Calculated properties

a 2-atom Re cluster on Ir(111), lowest flat-lying form by r²SCAN+rVV10 → minimum Re–Re distance within the cluster 2.33 Å, nearest-neighbour distance to surface Ir 2.34 Å, net atomic charge summed over the cluster, Bader method 0.74 e, m_s of the cluster (Hirshfeld, net) 0.0 Bohr magnetons, cluster–substrate binding energy excluding the relaxation of the detached cluster (positive = bound) 9.30 eV